Computed values

We ran optB88-vdW on Hf4ZrN4 [I4/m] and found that its D(E) averaged from about 0.2 eV below to about 0.2 eV above E_F is 0.426 states/eV per atom.